Simulation summary

Li3RhAl2 [No. 164] by r2SCAN meta-GGA -> ρ_calc 3.40 g/cm³, energy above the convex hull of competing phases 38 meV/atom, cohesion energy 3.35 eV atom⁻¹, D(EF) 0.41 per eV per atom